Calculated properties

B3LYP-D4/C-PCM with no outer waters run on [Zn(S₂O₃)(H₂O)₅] (solvent: water), octahedral, singlet, ligand bound by 1 S; ligand, in any protonation state: thiosulfate finished: Zn–S(ligand) distance = 2.415 angstrom, shortest bond distance between zinc and an aqua ligand = 2.146 angstrom, largest Zn–Ow bond distance = 2.188 angstrom